DFT results

| Compound | Symmetry | Case | Method | Remark | Result |
|---|---|---|---|---|---|
| SnWMoS6 | - | neutral S vacancy (next to 1 Mo and 2 Sn) in a sheet, 27-atom cell, from the pure elements | PBEsol | doubtful | formation energy E_f 1.18 eV |
| Sn₃PdSr₂ | Fmmm | Eu_Sr (next to 2 Pd and 10 Sn), doped with 25% europium | PBEsol+SOC | - | density of states N(E) averaged over approximately EF ± 0.4 eV 0.846 states/eV per atom; total spin magnetic moment of the cell 6.833 μB; largest local magnetic moment (spin contribution) 6.502 μB; max. abs. orbital moment on a single atom 0.405 μB |
| AlCu₂BS₄ | I-4 | Sn_Al, 1 out of 4 | HSE06 | - | calculated energy gap between occupied and unoccupied states 0.000 eV |
| Nb₂HfSe₆ | C2/m | nanosheet, 2 layers thick | HSE06+D3(BJ) | - | E_vac − EF 5.35 eV |
| (100)-oriented Ga₂Au₂Y surface | P4/nmm | 10.6 Å thick film | r²SCAN | - | mean distance to the closest neighbouring atom 2.676 angstrom; slab thickness between the outermost nuclei 9.403 angstrom; separation of the closest pair of atoms 2.472 angstrom |
| AuIn4Sb | R-3m | (11-20) surface, 9.2 Å film | r²SCAN | doubtful | density of states N(E) averaged over approximately EF ± 0.2 eV 0.334 states/eV per atom |
| MoB (molybdenum monoboride) | C2/c | Au_Mo, 1 out of 14 | HSE03 | - | density of states N(E) averaged over approximately EF ± 0.4 eV 0.351 states/eV per atom |
| ThCl4 | I41/a | (101) surface, 11.5 Å film | r²SCAN | - | ionization energy 8.60 eV |